Calculated properties

MnPd2Zn intermetallic in Fm-3m / PBEsol+DMFT / largest lasting moment of a d shell in the paramagnet: 3.843 μB / largest instantaneous moment of a d shell: 3.926 μB
SnGe2Se3 in P21/m / rev-vdW-DF2 / formation energy: -0.3 eV per atom
Ga2TeSe in P-3m1, at 4 GPa / r2SCAN+D3(BJ) / volume: 25 Å³ per atom
full-Heusler ZrRu2Sn / r²SCAN / formation energy: -0.7 eV per atom
MoCo4Pt in F-43m, +1% biaxial strain in the (001) plane / GGA-PBEsol / density: 12.45 g/cm³ / mean distance to the nearest neighbour: 2.436 Å / shortest distance from Mo to its first shell of neighbours: 2.690 Å / longest distance from Mo to its first shell of neighbours: 2.836 Å / strain normal to the (001) plane: -0.802 %
Sc2Nb6AsP3 in Amm2 / GGA-PBEsol / density of states within about 0.4 eV of the Fermi level: 0.526 states/eV per atom
Pb4PtSe2Te3 in I4mm / r2SCAN+rVV10 / volume: 29 Å³ per atom
CrGa in P21 / GGA-PBEsol (remark: doubtful: it relaxed to a cell whose proportions differ from the given one's by over 8%) / formation energy: 0.0 eV per atom
HfTiMn2Cu8Ga4 in I4/mmm / r²SCAN / density of states within about 0.4 eV of the Fermi level: 0.313 states/eV per atom / spin polarisation near the Fermi level: 11.20 % / largest spin moment on one atom: 3.942 μB
KV2S2O in P4/mmm / HSE / calculated band gap: 0.0 eV
TaMnRhPt intermetallic in Pmmm, spins up-up-down / rMS-RPBEl (remark: doubtful) / energy relative to the parallel start: 90.70 meV per Mn atom
Sc2IrRuCo4C2 in I4/mmm / GGA-PBEsol / density of states within about 0.2 eV of the Fermi level: 0.546 states/eV per atom / spin polarisation near the Fermi level: -40.67 % / largest spin moment on one atom: 0.269 μB
Y2SiCrO8 in I-4 / r²SCAN / formation energy: -3.0 eV per atom
RbBrI6 in R-3m / r²SCAN / hole mass (harmonic mean over directions): 1.552 m_e
EuI3O9 in P21/c / revPBE0 / net magnetic moment: 0.5 μB per atom
aluminum titanium bismuth oxide AlTi2BiO6 in I4mm / PET-OMat-S (machine-learned potential) / elastic constant C44: 25.36 GPa / Poisson's ratio (Hill average): 0.328 / longitudinal speed of sound in a polycrystal: 5.429 km/s / transverse speed of sound in a polycrystal: 2.744 km/s / elastic Debye temperature: 384.6 K
AgAlSiTe4 in I-4, +2.4% uniaxial strain along [001] / HSE / lattice constant a: 6.112 Å / lattice constant c: 11.70 Å / density: 5.117 g/cm³ / mean distance to the nearest neighbour: 2.587 Å / shortest distance from Ag to its first shell of neighbours: 2.807 Å / longest distance from Ag to its first shell of neighbours: 2.807 Å
Ru4Cu5Al3 in P3m1 / SOGGA / density of states within about 0.4 eV of the Fermi level: 0.671 states/eV per atom
Mn2FeGa in F-43m / r²SCAN (remark: doubtful) / volume: 13 Å³ per atom
magnesium copper iodide MgCu2I4 in I-42m / GFN1-xTB (tight binding) / mean electron effective mass: 0.37 electron masses
ZrSi5N8 in F-43m / GGA-PBEsol / lowest optical phonon at the zone centre (negative if imaginary): 226.9 cm⁻¹ / mean electronic relative permittivity: 6.422 / long-wavelength refractive index (mean over directions): 2.534 / birefringence (extraordinary less ordinary index): 0.000
Pt3Al intermetallic in I4/mmm / GGA-PBEsol / calculated band gap: 0.0 eV
Mo4CuGeC2 in P-6m2, on the lattice of Mo4AuGeC2 / MACE-MPA-0 (machine-learned potential) / bulk modulus: 153 GPa
Rb2LiPF6 in Fm-3m / PET-MAD-S 1.6+D3(BJ) (machine-learned potential) / bulk modulus: 48 GPa
Ba3ZnAs2O in P4/mmm / GLLB-SC / hole mass (harmonic mean over directions): 0.385 m_e
AlMo8 in I4/mmm / GGA-PBEsol / bulk modulus: 253 GPa
α-PbO2-type magnesium hydride, -0.8% uniaxial strain along [010] / HSE06+BSE / refractive index at 589 nm with excitons: 2.195 [observed: unstrained MgH2 (P42/mnm): refractive index = 1.96 (at 589 nm, greatest principal value)]
calcium tungsten nitride Ca2W2N5 in C2/m / vdW-DF-cx / density of states within about 0.2 eV of the Fermi level: 0.181 states/eV per atom
Rb2Sn2PBi in P3m1 / TASK / calculated band gap: 0.2 eV
strontium tantalum oxide SrTaO3 in I4/mcm, +0.5% uniaxial strain along [110] / SevenNet-l3i5 (machine-learned potential) / volume: 13 Å³ per atom
KNaBeGeI6 in R3 / PET-MAD-S 1.6+D3(BJ) (machine-learned potential) / elastic constant C44: 4.77 GPa / Poisson's ratio (Hill average): 0.376 / longitudinal speed of sound in a polycrystal: 2.104 km/s / transverse speed of sound in a polycrystal: 0.938 km/s / elastic Debye temperature: 92.17 K
molybdenum chromium carbide Mo2Cr2C3 in C2/m, +1.5% uniaxial strain along [010] / SevenNet-l3i5 (machine-learned potential) / volume: 11 Å³ per atom